DFT results

a shorted capacitor of wurtzite AlN (0001) between Ru(0001) electrodes (8 cation planes thick, hcp Ru strained to fit the film, abrupt single-domain model, with 1 N added for each outermost cation at its top interface, at the top electrode) was studied in r²SCAN+rVV10 (remark: this method missed its lab check; includes any change in the interface's bonding), where its change in electron barrier height on polarisation reversal (pointing away from the electrode minus towards it) equals 0.10 eV and its effective screening length of the metal–ferroelectric interface equals 0.003 Å.
Within r²SCAN+rVV10 on rescaled rev-vdW-DF2 geometries, outward Si migration at ferromagnetic Ni(100) (1.8 silicon atoms per square nanometre, from its most stable site 2.15 to 4.3 Å down to its most stable site on the surface) (remark: not checked against measurements; metastable, as a structure with a displaced host atom lies over 1 eV lower; the saddle leads to a state with a displaced host atom; not the effective barrier, as the route passes a lower minimum that would trap the atom) is found to have an ETS − EIS without zero-point energy of 0.15 eV.
Within ωB97M-V/SMD//B3LYP-D4, the intermediate in the aqueous oxidation of the Si-Si bond of SiF3-SiH2SiH3 (a cluster model of silicon) by peracetic acid (3 further explicit waters, etchant at 1 mol/L, multistep oxidation; at this point: adduct) is found to have a Si(central)–Si(leaving) Wiberg index of 0.85, an IAO partial charge of the central Si of 1.67 e, an IAO charge q(Si) of the leaving atom of 0.10 e and a Si-O WBO (newly formed bond) of 0.50.
Within hybrid DFT (HSE06), the point defect Nb_C in silicon carbodiimide nitride (Aea2) is found to have a nearest-neighbour Nb–N distance, charge state -3 of 1.82 Å and an off-centre displacement of the Nb atom at charge -3 of 1.29 Å.
A C atom (bonded to H, 2 C and Hf; C-C 1.43 to 1.46 Å, C-Hf 2.38 Å) of intact adsorbed Hf(MeCp)2Me(OMe) on bare Ru(0001) (coverage 0.63 per nm²) was studied in r²SCAN ΔSCF on r²SCAN+rVV10 geometries (remark: its lab check passed, but had no case like this; partly dissociated, with a bond stretched by over 18%; at best metastable, as a reacted form is lower), where its EB(C 1s) (EF = 0, calibrated to one experimental line) equals 283.96 eV.
the protonolysis reaction SiBr4(g) + (CH3)2NNH2(g) → SiBr3NHN(CH3)2(g) + HBr(g) was studied in transition-state theory with Eckart tunneling on r²SCAN-D4//ωB97X-D3(BJ) (remark: the same calculation in ωB97M-V missed its lab check on rates; part of the path wasn't followed, so the barrier may be higher), where its base-10 logarithm of the limiting high-pressure rate constant k∞ in cm³ molecule⁻¹ s⁻¹ at 100 °C equals -22.3, its base-10 logarithm of the limiting high-pressure rate constant k∞ in cm³ molecule⁻¹ s⁻¹ at 200 °C equals -20.8, its base-10 logarithm of the limiting high-pressure rate constant k∞ in cm³ molecule⁻¹ s⁻¹ at 300 °C equals -19.9 and its base-10 logarithm of the limiting high-pressure rate constant k∞ in cm³ molecule⁻¹ s⁻¹ at 400 °C equals -19.2.
Within PBEsol on r²SCAN+rVV10 geometries, a shorted capacitor of polar (Pca21) HfO2 (001) between Mo(110) electrodes (8 cation planes thick, bcc Mo strained to fit the film, abrupt single-domain model, polarization counted from cubic fluorite, with 1/2 O removed and 1/2 N added for each outermost cation at its top interface) (remark: not checked against measurements) is found to have an up-minus-down polarization difference in n-type SBH, averaged over both electrodes of -0.51 eV and an energy difference between polarization states (up minus down) of 0.02 J m⁻².
Within RPBE + harmonic transition-state theory on rescaled r²SCAN geometries and vibrations, interstitial P diffusion in zirconium disilicide (Cmcm) (parallel to [100], the direction of highest diffusivity, at equilibrium P replaces one Si and pushes it off its site) (remark: not checked against measurements; one saddle of the network is mostly a move of host atoms, with an assumed prefactor; a lower path may have been missed; most of the impurity would be trapped at vacancies, so a measured diffusivity would be lower) is found to have a log10 of the diffusion coefficient in m²/s at 100 °C of -19.2, a log10 of the diffusion coefficient in m²/s at 400 °C of -13.7, a log10 of the diffusion coefficient in m²/s at 800 °C of -11.2, a diffusion Ea (local Arrhenius slope, 400 °C) of 0.91 eV and a log10 of the diffusion pre-exponential factor D0 (m²/s) at 400 °C of -6.9.
the reaction Cu(hfac)(cod)* → Cu(CF3C(O)CC(CF3)O)(cod)* + H* on Al/Cu-terminated θ-CuAl2(101) (cod: 1,5-cyclooctadiene, hfac: hexafluoroacetylacetonate) was studied in harmonic transition-state theory on r²SCAN+rVV10//rev-vdW-DF2 (remark: the same calculation in rev-vdW-DF2 missed its lab check on barriers; the surface itself rearranges; the barrier may be too low, as DFT didn't follow the whole path; a much lower path may exist; it probably has a faster way to split), where its decadic logarithm of the forward rate coefficient in s⁻¹ at 200 °C equals -7.9, its decadic logarithm of the forward rate coefficient in s⁻¹ at 300 °C equals -4.0, its decadic logarithm of the forward rate coefficient in s⁻¹ at 400 °C equals -1.3, its 300 °C reverse rate constant per site at unit coverages, log10(k/s⁻¹) equals 1.7 and its base-10 logarithm of the reactive sticking coefficient at 300 °C equals 0.0.
A surface N atom (bonded to H and 3 Ga; level with the adsorbate-free surface's top heavy atom) beside the adsorbed product of the step H2 → H* + H* (H2 dissociates at a bond to H) on pristine GaN(10-10) (adsorbed at an areal density of 1.01/nm²) was studied in HSE06 ΔSCF on r²SCAN+rVV10 geometries (remark: its lab check passed, but had no case like this; the product may have lower forms), where its binding energy Eb of the nitrogen 1s level with respect to the vacuum level of the surface without adsorbates (calibrated to one measured line) equals 402.66 eV and its XPS chemical shift of N 1s from the substrate component equals 0.87 eV.
An N atom (bonded to 2 C and Sn, and to W of the surface; one of 2 alike) of intact adsorbed Sn(NMe2)4 on bare W(110) (coverage 0.88 per nm²) was studied in RPBE ΔSCF on r²SCAN+rVV10 geometries (remark: not checked against measurements; at best metastable, as a reacted form is lower), where its N 1s BE shift vs. N bonded to 2 C and Sn in Sn(NMe2)4(g) (WF of adsorbate-free surface added) equals -0.51 eV.
Within optB88-vdW//rev-vdW-DF2, the reaction Al(N(CH3)2)I2* → AlI2* + N(CH3)2* on Al-terminated D023-ZrAl3(110) (remark: the same calculation in rev-vdW-DF2 missed its lab check) is found to have an intrinsic activation energy of the surface step, from the adsorbed reactant of 0.64 eV and a transition-state energy relative to the gas-phase reactant of -2.17 eV.